First-principles data

Compound; Symmetry; Case; Theory; Remark; Incompressibility [GPa]
CrNb3; C2/m; -; DFT-PBEsol; -; 196
YAl12; Fm-3m; -; DFT (r2SCAN); -; 55
Co5Ti; F-43m; -; DFT (r2SCAN); doubtful; 178
In3Ni4Sb2Sn3; R3m; -; MACE-MPA-0 (machine-learned potential); -; 73
Ni7Pt; P-6m2; -; DFT-PBEsol; -; 233
NiAs-type IrSn; -; -; DFT-PBEsol; -; 174
CuMoO6Sr3; C2/c; -; PET-OMat-S (machine-learned potential); -; 70
Ag9Au; Pmmm; -; EAM (force field); -; 107
NTi3; P6_322; -; GFN1-xTB (tight binding); -; 185
AlNaS2; P-3m1; -; PBEsol+D3(BJ); -; 68
Be4FePb; F-43m; -; AM05; -; 131
HfO4Ta; P-42_1m; -; PET-OMat-S (machine-learned potential); -; 227
MoC; P63/mmc; on the lattice of MoN; DFT-PBEsol; -; 436
PPt2; P4/mmm; -; MACE-MPA-0 (machine-learned potential); -; 171
C4Ta4V; I4/m; -; MACE-MPA-0 (machine-learned potential); -; 256
IrMg2Pt9; P4/mmm; -; DFT (r2SCAN); -; 230